{"formula": "monoclinic ZrO2", "sg": "P21/c", "case": "La on Zr's site next to Ta on Zr's site, charge +1, spin 1/2, about C1 symmetry, nucleus: Zr with 7 O at 2.01 to 2.38 Å, 2.22 Å from the atom with the most spin", "xc": "HSE06", "remark": "not checked against measurements; a lower, rearranged state exists", "CQ(⁹¹Zr) [MHz]": 28.8, "EFG asymmetry parameter η": 0.75}
{"formula": "HfZrO4", "sg": "Pc", "case": "C on O's site next to W on Hf's site, polar orthorhombic phase, Hf and Zr in alternate (001) planes, charge -1, spin 1/2, on the O site with 1 Hf and 2 Zr at a mean 2.11 Å, about C1 symmetry, nucleus: Zr with 7 O at 2.04 to 2.24 Å, 3.41 Å from the atom with the most spin", "xc": "PBEsol on HSE06 geometries", "remark": "not checked against measurements", "CQ(⁹¹Zr) [MHz]": -20.0}
{"formula": "wurtzite AlN", "sg": "P63mc", "case": "B on Al's site next to Zr on Al's site, charge -1, spin 1, about Cs symmetry, nucleus: Zr with 5 N at 2.13 to 2.60 Å, part of the defect and with the most spin", "xc": "DD-PBE0 on HSE06 geometries", "remark": "not checked against measurements; sensitive to the k-mesh", "CQ(⁹¹Zr) [MHz]": 23.7}